Calculated properties

We ran r2SCAN + a Boltzmann size-effect model on Zr2Al (space group I4/mcm) ((100) top surface, current along [001], single crystal with fully diffuse surfaces) (remark: not checked against measurements; its bulk resistivity comes from a calculation that missed its lab check) and found that its ρ(295 K) of a square wire, w = h = 5 nm is 43.1 uOhm cm, its ρ(295 K) of a square wire, w = h = 10 nm is 37.1 uOhm cm and its ρ(295 K) of a square wire, w = h = 20 nm is 34.3 uOhm cm. We ran r2SCAN + a Boltzmann size-effect model on C49 TiSi2 (space group Cmcm) ((100) top surface, current along [001], single crystal with fully diffuse surfaces) (remark: not checked against measurements; its bulk resistivity comes from a calculation that missed its lab check) and found that its ρ(295 K) of a square wire, w = h = 5 nm is 42.3 uOhm cm, its ρ(295 K) of a square wire, w = h = 10 nm is 27.5 uOhm cm and its ρ(295 K) of a square wire, w = h = 20 nm is 20.0 uOhm cm. We ran r2SCAN + spin-orbit coupling + a Boltzmann size-effect model on Pt2Al3 (space group P-3m1) (averaged over orientations, single crystal with fully diffuse surfaces) (remark: not checked against measurements; its bulk resistivity comes from a calculation that missed its lab check) and found that its ρ(295 K) of a square wire, w = h = 5 nm is 48.4 uOhm cm, its ρ(295 K) of a square wire, w = h = 10 nm is 28.1 uOhm cm, its ρ(295 K) of a square wire, w = h = 20 nm is 17.7 uOhm cm and its ρ(295 K) of a square wire, w = h = 50 nm is 11.3 uOhm cm. When β-ZrSi (space group Cmcm) ((110) top surface, current along [001], single crystal with fully diffuse surfaces) is calculated with r2SCAN + a Boltzmann size-effect model (remark: not checked against measurements; its bulk resistivity comes from a calculation that missed its lab check), the ρ(295 K) of a square wire, w = h = 5 nm is 45.7 uOhm cm, the ρ(295 K) of a square wire, w = h = 10 nm is 28.9 uOhm cm and the ρ(295 K) of a square wire, w = h = 20 nm is 20.0 uOhm cm. We ran r2SCAN + a Boltzmann size-effect model on CrB-type ZrAl (space group No. 63) (monocrystalline with (110) top facet, current flow along [001], zero surface specularity) (remark: not checked against measurements; its bulk resistivity comes from a calculation that missed its lab check) and found that its ρ(295 K) of a square wire, w = h = 5 nm is 70.6 uOhm cm, its ρ(295 K) of a square wire, w = h = 10 nm is 56.7 uOhm cm and its ρ(295 K) of a square wire, w = h = 20 nm is 49.3 uOhm cm. When ZrSi2-type HfSi$_2$ (single-crystalline, (011) top surface, in-plane current with I ⟂ [100], specularity parameter p = 0 at all surfaces) is calculated with r2SCAN + a Boltzmann size-effect model (remark: not checked against measurements; its bulk resistivity comes from a calculation that missed its lab check), the ρ(295 K) of a square wire, w = h = 5 nm is 125 uOhm cm, the ρ(295 K) of a square wire, w = h = 10 nm is 79.7 uOhm cm and the ρ(295 K) of a square wire, w = h = 20 nm is 56.6 uOhm cm. We ran r2SCAN + a Boltzmann size-effect model on epsilon-Ti2N (space group P42/mnm) (averaged over orientations, single crystal with fully diffuse surfaces) (remark: not checked against measurements; its bulk resistivity comes from a calculation that missed its lab check) and found that its ρ(295 K) of a square wire, w = h = 5 nm is 62.5 uOhm cm, its ρ(295 K) of a square wire, w = h = 10 nm is 45.3 uOhm cm, its ρ(295 K) of a square wire, w = h = 20 nm is 36.8 uOhm cm and its ρ(295 K) of a square wire, w = h = 50 nm is 32.1 uOhm cm. We ran r2SCAN + a Boltzmann size-effect model on L11 PtCu (space group R-3m) ((0001) top surface, current in that plane and perpendicular to [11-20], single crystal with fully diffuse surfaces) (remark: not checked against measurements; its bulk resistivity comes from a calculation that missed its lab check) and found that its ρ(295 K) of a square wire, w = h = 5 nm is 14.4 uOhm cm, its ρ(295 K) of a square wire, w = h = 10 nm is 8.66 uOhm cm and its ρ(295 K) of a square wire, w = h = 20 nm is 5.73 uOhm cm. We ran r2SCAN + a Boltzmann size-effect model on D022 NbPd$_3$ (monocrystalline with (111) top facet, current flow along [1-10], zero surface specularity) (remark: not checked against measurements; its bulk resistivity comes from a calculation that missed its lab check) and found that its ρ(295 K) of a square wire, w = h = 5 nm is 37.2 uOhm cm, its ρ(295 K) of a square wire, w = h = 10 nm is 24.1 uOhm cm and its ρ(295 K) of a square wire, w = h = 20 nm is 17.5 uOhm cm. When ZrIr (space group No. 63) (single-crystalline, (100) top surface, in-plane current with I ⟂ [001], specularity parameter p = 0 at all surfaces) is calculated with r2SCAN + a Boltzmann size-effect model (remark: not checked against measurements; its bulk resistivity comes from a calculation that missed its lab check), the ρ(295 K) of a square wire, w = h = 5 nm is 159 uOhm cm, the ρ(295 K) of a square wire, w = h = 10 nm is 101 uOhm cm and the ρ(295 K) of a square wire, w = h = 20 nm is 71.3 uOhm cm. When V3B4 (space group Immm) ((010) top surface, current along [100], single crystal with fully diffuse surfaces) is calculated with r2SCAN + a Boltzmann size-effect model (remark: not checked against measurements; its bulk resistivity comes from a calculation that missed its lab check), the ρ(295 K) of a square wire, w = h = 5 nm is 24.2 uOhm cm, the ρ(295 K) of a square wire, w = h = 10 nm is 16.1 uOhm cm and the ρ(295 K) of a square wire, w = h = 20 nm is 12.1 uOhm cm. We ran r2SCAN + a Boltzmann size-effect model on MgAlSi (space group No. 62) (monocrystalline with (101) top facet, current flow along [010], zero surface specularity) (remark: not checked against measurements; its bulk resistivity comes from a calculation that missed its lab check) and found that its ρ(295 K) of a square wire, w = h = 5 nm is 24.2 uOhm cm, its ρ(295 K) of a square wire, w = h = 10 nm is 16.5 uOhm cm and its ρ(295 K) of a square wire, w = h = 20 nm is 12.3 uOhm cm. When AuAl (space group P21/m) ((011) top surface, current along [100], single crystal with fully diffuse surfaces) is calculated with r2SCAN + a Boltzmann size-effect model (remark: not checked against measurements; its bulk resistivity comes from a calculation that missed its lab check), the ρ(295 K) of a square wire, w = h = 5 nm is 42.1 uOhm cm, the ρ(295 K) of a square wire, w = h = 10 nm is 30.9 uOhm cm and the ρ(295 K) of a square wire, w = h = 20 nm is 24.8 uOhm cm. We ran r2SCAN + a Boltzmann size-effect model on YPd (space group Cmcm) ((101) top surface, current along [10-1], single crystal with fully diffuse surfaces) (remark: not checked against measurements; its bulk resistivity comes from a calculation that missed its lab check) and found that its ρ(295 K) of a square wire, w = h = 5 nm is 32.6 uOhm cm, its ρ(295 K) of a square wire, w = h = 10 nm is 22.8 uOhm cm and its ρ(295 K) of a square wire, w = h = 20 nm is 17.6 uOhm cm. We ran RPBE + a Boltzmann size-effect model on LuIr3B2 (space group P6/mmm) (averaged over orientations, single crystal with fully diffuse surfaces) (remark: not checked against measurements; its bulk resistivity comes from a calculation that missed its lab check; the phonons aren't converged; the lattice has imaginary phonons at 295 K in one or more functionals) and found that its ρ(295 K) of a square wire, w = h = 5 nm is 139 uOhm cm, its ρ(295 K) of a square wire, w = h = 10 nm is 112 uOhm cm, its ρ(295 K) of a square wire, w = h = 20 nm is 98.9 uOhm cm and its ρ(295 K) of a square wire, w = h = 50 nm is 91.2 uOhm cm. When D022 Al$_3$V (Al3Ti-type (D0_22) monocrystal with (101) top facet, current flow in the plane of that facet and normal to [010], zero surface specularity) is calculated with r2SCAN + a Boltzmann size-effect model (remark: not checked against measurements; its bulk resistivity comes from a calculation that missed its lab check), the ρ(295 K) of a square wire, w = h = 5 nm is 183 uOhm cm, the ρ(295 K) of a square wire, w = h = 10 nm is 114 uOhm cm and the ρ(295 K) of a square wire, w = h = 20 nm is 75.4 uOhm cm.